DFT results

tantalum fluoride (TaF5) [C2/m, no. 12]; r2SCAN+rVV10; 1D u_rms(Ta) at 0 K: 0.035 Å; 1D u_rms(F) at 0 K: 0.068 Å
CsCl-type ScZn; r2SCAN; 1D u_rms(Sc) at 0 K: 0.048 Å; 1D u_rms(Zn) at 0 K: 0.049 Å
intermetallic Y2Sn5 [Pmmn, no. 59]; r2SCAN; 1D u_rms(Y) at 0 K: 0.040 Å; 1D u_rms(Sn) at 0 K: 0.040 Å
zirconium tungsten nitride (Zr3WN6) [Cmc2_1, no. 36]; r2SCAN; 1D u_rms(Zr) at 0 K: 0.033 Å; 1D u_rms(W) at 0 K: 0.026 Å; 1D u_rms(N) at 0 K: 0.053 Å